Calculated properties

In experiments on PbZrO3 (Pm-3m), the density is 7.9826 g/cm³ (cubic perovskite, 520 K, X-ray density from lattice constant). Within DFT (r2SCAN), cubic PbZrO3 [Pm-3m] (remark: doubtful: two programs disagree under PBEsol) is found to have a ρ of 7.982 g/cc.

Within DFT (r2SCAN), Bi2 O6 Ru1 Ti1 [R-3m, no. 166] is found to have a ρ of 8.578 g/cc, an average nearest-neighbor distance ⟨dNN⟩ of 2.049 Å, an a of 5.487 Å, a lattice parameter c of 14.77 Å and an average nearest-neighbor distance at the 6-coordinate Ti site of 1.963 Å.

TaCo6Ag5 [Cmmm] was studied in DFT (r2SCAN), where its ρ equals 10.29 g/cc, its average nearest-neighbor distance ⟨dNN⟩ equals 2.664 Å, its a equals 3.877 Å, its unit cell dimension b equals 11.34 Å, its lattice parameter c equals 7.883 Å and its first-shell ⟨d⟩ at the Ag site equals 2.809 Å.

Fe3Ni2 [P-3m1] was studied in DFT (r2SCAN), where its ρ equals 7.398 g/cc, its average nearest-neighbor distance ⟨dNN⟩ equals 2.365 Å, its a equals 3.902 Å, its lattice parameter c equals 4.851 Å and its first-shell ⟨d⟩ at the Fe site equals 2.559 Å.

Within HSE06+D3, Hf2 S5 Se3 Sn2 [Pm, no. 6] is found to have a ρ of 5.592 g/cc, an average nearest-neighbor distance ⟨dNN⟩ of 2.570 Å, an a of 6.449 Å, a unit cell dimension b of 3.676 Å, a lattice parameter c of 12.43 Å and a ∠(a, c) of the conventional cell of 92.10 °.

Within DFT (r2SCAN), Ag1 Au8 [I4/mmm, no. 139] ([110] axis strained uniaxially by +0.5%) is found to have a ρ of 17.54 g/cc.

Within DFT (r2SCAN), Co3 Ta2 V1 [P63/mmc, no. 194] is found to have a ρ of 12.62 g/cc, an average nearest-neighbor distance ⟨dNN⟩ of 2.485 Å, an a of 4.865 Å, a lattice parameter c of 7.571 Å and an average nearest-neighbor distance at the 12-coordinate Co site of 2.602 Å.

Hg4 Pb1 S5 [I-4m2, no. 119] was studied in hybrid DFT (HSE06), where its ρ equals 6.984 g/cc, its average nearest-neighbor distance ⟨dNN⟩ equals 2.601 Å, its a equals 4.266 Å, its lattice parameter c equals 30.56 Å and its average nearest-neighbor distance at the 4-coordinate S site equals 2.627 Å.

Within hybrid DFT (HSE06), Al6 N5 P1 [R3, no. 146] is found to have a ρ of 3.111 g/cc, an average nearest-neighbor distance ⟨dNN⟩ of 1.934 Å, an a of 5.590 Å, a lattice parameter c of 15.56 Å and an average nearest-neighbor distance at the 4-coordinate P site of 2.228 Å.

Within DFT (r2SCAN), Mg4 Se5 Te2 Zn3 [R3m, no. 160] is found to have a ρ of 5.273 g/cc, an average nearest-neighbor distance ⟨dNN⟩ of 2.740 Å, an a of 3.908 Å, a lattice parameter c of 67.38 Å and an average nearest-neighbor distance at the 6-coordinate Zn site of 2.748 Å.

Within DFT (r2SCAN), PtMn8 [I4/mmm] is found to have a ρ of 10.62 g/cc, an average nearest-neighbor distance ⟨dNN⟩ of 2.387 Å, an a of 7.520 Å, a lattice parameter c of 3.510 Å and an average nearest-neighbor distance at the 12-coordinate Mn site of 2.491 Å.

Ba1 O8 Si1 V2 [P-3m1, no. 164] was studied in DFT (r2SCAN), where its ρ equals 3.825 g/cc, its average nearest-neighbor distance ⟨dNN⟩ equals 1.799 Å, its a equals 5.305 Å, its lattice parameter c equals 7.042 Å and its average nearest-neighbor distance at the 6-coordinate Si site equals 1.766 Å.

Al1 N2 Ta2 W1 [P21/m, no. 11] was studied in DFT (r2SCAN), where its ρ equals 13.47 g/cc, its average nearest-neighbor distance ⟨dNN⟩ equals 2.225 Å, its a equals 5.939 Å, its unit cell dimension b equals 3.098 Å, its lattice parameter c equals 8.048 Å and its ∠(a, c) of the conventional cell equals 90.36 °.

Bi4 Li1 Pt3 Sr2 [P-4m2, no. 115] was studied in DFT (r2SCAN), where its ρ equals 10.32 g/cc, its average nearest-neighbor distance ⟨dNN⟩ equals 2.927 Å, its a equals 4.784 Å, its lattice parameter c equals 11.27 Å and its first-shell ⟨d⟩ at the Bi site equals 2.793 Å.

Within hybrid DFT (HSE06), Cs2 I5 O1 Ta1 [I4mm, no. 107] is found to have a ρ of 4.535 g/cc, an average nearest-neighbor distance ⟨dNN⟩ of 2.876 Å, an a of 8.169 Å, a lattice parameter c of 12.04 Å and a first-shell ⟨d⟩ at the I site of 2.853 Å.

Within DFT (r2SCAN), C4 Cr1 Mo2 W1 [Cm, no. 8] is found to have a ρ of 9.953 g/cc, an average nearest-neighbor distance ⟨dNN⟩ of 2.136 Å, an a of 5.759 Å, a unit cell dimension b of 11.10 Å, a lattice parameter c of 5.742 Å and a ∠(a, c) of the conventional cell of 120.1 °.

Within DFT-PBEsol, Pt2Si3 [P-3m1] is found to have a ρ of 9.973 g/cc, an average nearest-neighbor distance ⟨dNN⟩ of 2.469 Å, an a of 3.969 Å, a lattice parameter c of 5.792 Å and a first-shell ⟨d⟩ at the Si site of 2.761 Å.

Within DFT (r2SCAN), In2 Li2 P2 Sr1 [R-3m, no. 166] is found to have a ρ of 4.285 g/cc, an average nearest-neighbor distance ⟨dNN⟩ of 2.671 Å, an a of 4.197 Å, a lattice parameter c of 29.95 Å and an average nearest-neighbor distance at the 11-coordinate In site of 3.231 Å.

Within DFT (r2SCAN), AuCuBr6 [R-3] is found to have a ρ of 5.701 g/cc, an average nearest-neighbor distance ⟨dNN⟩ of 2.542 Å, an a of 6.578 Å, a lattice parameter c of 17.25 Å and an average nearest-neighbor distance at the 2-coordinate Br site of 2.556 Å.

Measurements on In2O3 (cubic, Ia-3) find a density of 7.117 g/cm³. indium oxide [Cmcm, no. 63] was studied in DFT (r2SCAN), where its ρ equals 7.730 g/cc, its average nearest-neighbor distance ⟨dNN⟩ equals 2.171 Å, its a equals 3.089 Å, its unit cell dimension b equals 10.26 Å, its lattice parameter c equals 7.530 Å and its average nearest-neighbor distance at the 6-coordinate In site equals 2.226 Å.

C8H32B6CrO2 [P21/c, no. 14] was studied in r²SCAN+rVV10 (remark: not the ground state; doubtful: the run may have ended in a false, metastable or unconverged electronic or spin state), where its ρ equals 1.193 g/cc and its shortest Cr–X distance (X in the first shell) equals 1.748 Å.

Within DFT (r2SCAN), Pb5TaSb3O15 [P3m1] is found to have a ρ of 9.342 g/cc, an average nearest-neighbor distance ⟨dNN⟩ of 2.065 Å, an a of 5.691 Å, a lattice parameter c of 11.55 Å and a first-shell ⟨d⟩ at the Pb site of 2.605 Å.

Within HSE06+D3, C6H6Cl2N2O [P-1] is found to have a ρ of 1.634 g/cc, an average nearest-neighbor distance ⟨dNN⟩ of 1.241 Å, an a of 7.455 Å, a unit cell dimension b of 7.545 Å, a lattice parameter c of 7.602 Å and a first-shell ⟨d⟩ at the Cl site of 2.109 Å.

Al1 K1 Se2 [I4/mcm, no. 140] was studied in DFT-PBEsol, where its ρ equals 3.660 g/cc, its average nearest-neighbor distance ⟨dNN⟩ equals 2.619 Å, its a equals 7.966 Å, its lattice parameter c equals 6.406 Å and its average nearest-neighbor distance at the 10-coordinate K site equals 3.353 Å.

Pb2 Ta1 [Fddd, no. 70] was studied in DFT (r2SCAN), where its ρ equals 13.61 g/cc, its average nearest-neighbor distance ⟨dNN⟩ equals 2.948 Å, its a equals 5.860 Å, its unit cell dimension b equals 9.987 Å, its lattice parameter c equals 19.86 Å and its average nearest-neighbor distance at the 15-coordinate Pb site equals 3.463 Å.

C2F6O [P21/m] was studied in rev-vdW-DF2, where its ρ equals 2.327 g/cc, its average nearest-neighbor distance ⟨dNN⟩ equals 1.369 Å, its a equals 5.618 Å, its unit cell dimension b equals 7.596 Å, its lattice parameter c equals 5.828 Å and its ∠(a, c) of the conventional cell equals 117.9 °.

Within r²SCAN+rVV10, Pb1 Pd1 S2 Te1 [C2/m, no. 12] is found to have a ρ of 5.916 g/cc, an average nearest-neighbor distance ⟨dNN⟩ of 2.535 Å, an a of 17.99 Å, a unit cell dimension b of 3.806 Å, a lattice parameter c of 8.476 Å and a ∠(a, c) of the conventional cell of 102.1 °.

Within hybrid DFT (HSE06), Ac1 La1 Se1 Te3 Tl2 [Cm, no. 8] (ordered, space group Cm, 50% unlike pairs) is found to have a ρ of 6.689 g/cc, an average nearest-neighbor distance ⟨dNN⟩ of 3.232 Å, an a of 16.18 Å, a unit cell dimension b of 9.349 Å, a lattice parameter c of 9.716 Å and a ∠(a, c) of the conventional cell of 123.4 °.

Nb5Ni3 [P4/mmm] was studied in DFT (r2SCAN), where its ρ equals 8.846 g/cc, its average nearest-neighbor distance ⟨dNN⟩ equals 2.694 Å, its a equals 2.740 Å, its lattice parameter c equals 16.02 Å and its first-shell ⟨d⟩ at the Nb site equals 2.911 Å.

Br5 Cl1 Rb2 Ti1 [I4mm, no. 107] was studied in hybrid DFT (HSE06), where its ρ equals 3.628 g/cc, its average nearest-neighbor distance ⟨dNN⟩ equals 2.743 Å, its a equals 7.537 Å, its lattice parameter c equals 10.53 Å and its average nearest-neighbor distance at the 6-coordinate Ti site equals 2.478 Å.

Within DFT (r2SCAN), Co2 Ga3 Mn1 [P4/mmm, no. 123] is found to have a ρ of 8.583 g/cc, an average nearest-neighbor distance ⟨dNN⟩ of 2.498 Å, an a of 2.787 Å, a lattice parameter c of 9.511 Å and a first-shell ⟨d⟩ at the Ga site of 2.617 Å.

Within DFT (r2SCAN), K1 La1 O6 Sn2 [P4/mmm, no. 123] is found to have a ρ of 6.325 g/cc, an average nearest-neighbor distance ⟨dNN⟩ of 2.186 Å, an a of 4.054 Å, a lattice parameter c of 8.168 Å and an average nearest-neighbor distance at the 6-coordinate Sn site of 2.046 Å.